DFT results

Within r²SCAN, a Si atom occupying a Hf lattice site neighboring a C atom occupying an O lattice site in ferroelectric orthorhombic HfO2 (charge +4, at a 4-fold site of O, C1 symmetry, local vibrational mode: the 4th highest of 5) (remark: its lab check passed, but had no case like this) is found to have a harmonic vibrational wavenumber of 881 cm^-1, a harmonic frequency with ¹³C substituted for ¹²C at the defect C atom of 878 cm^-1 and a wavenumber ν̃ in the harmonic approximation (Si-30 replacing Si-28 on the defect's Si site) of 874 cm^-1.
the reaction Ru(Me-amd)2(CO)2* → Ru(Me-amd)2(CO)* + CO* on Al-terminated RuAl(100) precovered with 13.6 H per nm² (1.61 nm² cell, Me-amd: N,N'-dimethylacetamidinate) was studied in r2SCAN+rVV10//rev-vdW-DF2 (remark: the same calculation in rev-vdW-DF2 missed its lab check on clean surfaces' barriers; the barrier may be far too high, as the path may not begin at the reactant's lowest pose; the saddle is mainly another motion than the bond's breaking), where its activation energy from the adsorbed reactant equals 1.31 eV, its transition-state level on the energy profile, with the gas-phase reactant as zero equals -2.43 eV and its transition-state energy relative to that on the clean surface, both referenced to the gas phase equals -1.03 eV.
Randomly placed N atoms on Cu sites in CuAl [C2/m] (6.0 per 100 lattice sites, or 12% of the Cu sites) was studied in GGA-PBEsol (remark: the lattice partly rebuilt itself on relaxing), where its shortest N–N distance equals 2.63 angstrom, its minimum N–Cu nearest-neighbor distance equals 1.98 angstrom, its minimum N–Al nearest-neighbor distance equals 1.84 angstrom, its shortest Cu–Cu distance equals 2.38 angstrom, its minimum Cu–Al nearest-neighbor distance equals 2.32 angstrom and its shortest Al–Al distance equals 2.51 angstrom.
Au/Al(100), single adatom at a close-packed step was studied in RPBE (remark: the same calculation in r2SCAN+rVV10 missed its lab check on barriers), where its energy barrier for adatom hops across the upper terrace equals 0.652 eV, its hop barrier for an adatom attached at the step's foot, moving along the step equals 0.455 eV, its step-down diffusion barrier via the hopping mechanism, relative to the upper-edge site equals 0.580 eV, its excess energy of the hop-down transition state over the terrace-hop transition state equals -0.040 eV, its push-out barrier for step descent, from the upper edge equals 0.631 eV and its excess energy of the exchange-descent transition state over the terrace-diffusion transition state equals 0.011 eV.
Within r2SCAN+rVV10 on r2SCAN geometries, one impact of a neutral 25 eV Xe atom on a-SiO2 bearing 4.1 Si–CH3 groups per nm² (incident along the normal, on a line that passes 0.98 Å from H 1.2 Å above the top and 1.54 Å from H 1.4 Å above the top, slab at 0 K, at the moment of the greatest force on the projectile) (remark: not checked against measurements; one trajectory, not a mean; a learned potential made the glass) is found to have a potential energy change ΔE_pot from the resting slab and far-off projectile of 6.25 eV.
Within ωB97M-V/SMD//B3LYP-D4, the intermediate in the aqueous oxidation of the Si-Si bond of SiH(SiH3)F-SiH3 (a cluster model of silicon) by ClO⁻ (3 further explicit waters, etchant at 1 mol/L, multistep oxidation; at this point: adduct) is found to have a Si-Si Wiberg bond order (bond to the leaving group) of 0.93, an IAO partial charge of the central Si of 0.75 e, a q_IAO(leaving Si) of 0.33 e and a bond order (Wiberg) of the new Si–O linkage of 0.40.
Within r²SCAN, a Ga atom (neighbours O at 1.89, 1.94, 1.97 and 2.04 Å; H at 1.58 Å; nearest metal Ga at 2.96 Å; 1.58 Å from the defect) at interstitial H (charge -1; as H on metal; nearest metals Ga at 1.6 Å, Ga at 1.9 Å, Ga at 2.6 Å, Ga at 2.9 Å and Ga at 3.0 Å) in amorphous In-Ga oxide (In:Ga = 1:5) (remark: such values missed their lab check; a learned potential made the glass; usually not the lowest form at this charge) is found to have a ⁷¹Ga quadrupole coupling C_Q (eQV_zz/h) of -22.2 MHz and a η (EFG) of 0.72.
A Ga atom (with a share of the trapped electrons; neighbours O at 1.91, 1.92 and 1.94 Å; nearest metal Ga at 2.67 Å; 1.65 Å from the defect) at an O vacancy (charge 0; the missing O was bonded to 2 Ga and 1 Zn; nearest metals Ga at 1.4 Å, Ga at 1.7 Å, Zn at 2.1 Å, Ga at 3.5 Å and Ga at 3.8 Å) in amorphous GaZnO_x (Ga/Zn = 2/1) was studied in LAK ΔSCF on r2SCAN geometries (remark: not checked against measurements; a learned potential made the glass), where its EB(Ga 2p) − ⟨EB(Ga 2p, defect-free film)⟩ equals -0.21 eV.
the gas-phase reaction Zr(iBu)(OMe)3 → Zr(OMe)3 + iBu was studied in a collision-limit estimate on r2SCAN-D4//PBE0-D3(BJ) (remark: not checked against measurements), where its log10 of an upper bound on the high-pressure rate constant in s⁻¹ at 400 °C equals 0.0.
Within HSE, interstitial hydrogen near the interfaces of SiO2 with the two polar faces of 4H-SiC (model 3) (4.7 Å into the 4H-SiC from interface 2, the C face, (000-1), of 4H-SiC against SiO2, bonded to 1 C at charge +1, bonded to 3 Si at charge -1) (remark: one site in one model; shallow levels aren't counted) is found to have a thermodynamically stable charge state with EF at the 4H-SiC valence band maximum of 1 e and a stable charge state at the CBM of 4H-SiC of -1 e.
A Be atom occupying a Si lattice site in 4H-SiC [P63mc, hexagonal] (4H polytype, charge -2, on the Si site with 4 C at 1.89 to 1.90 Å, atom: C with 3 Si at 1.83 to 1.84 Å and 1 Be at 1.90 Å, 1.9 Å from the defect) was studied in HSE06 ΔSCF on r2SCAN geometries (remark: such values missed their lab check), where its C 1s BE shift referenced to the same crystallographic site in the pristine host equals -1.76 eV and its C 1s core-level shift with respect to the site-averaged pristine bulk value equals -1.74 eV.
the SiH3N(CH3)2* → N(CH3)2* + SiH3* step on Si-terminated tetragonal-phase WSi2(112) at a CH3 pre-coverage of 4.8 nm⁻² (1.24 nm² surface supercell) was studied in rev-vdW-DF2 (remark: the layer rearranges into a higher form than its reference, and a lower one may exist), where its N-Si separation at the saddle point for the dissociating bond equals 2.02 angstrom, its ν_imag of the transition state (magnitude, slab frozen) equals 38 cm^-1, its transition-state net Bader charge of the adsorbate equals -0.38 e and its zero-point energy contribution to the forward activation barrier equals 0.02 eV.